Calculated properties

According to r2SCAN+rVV10, Sn replacing S in ordered GeSe0.25S0.75 (space group P-1) (ordered-alloy cell, site 2i, Ge coordination number 3, mean interatomic distance to these Ge atoms 2.43 Å) (remark: this charge state isn't settled) has a nearest-neighbour Sn–Ge distance, charge state -1 of 2.66 Å, a Sn dopant offset from the lattice site at q = -1 of 0.19 Å, a nearest-neighbour Sn–Ge distance, charge state -2 of 2.64 Å and a Sn dopant offset from the lattice site at q = -2 of 0.15 Å.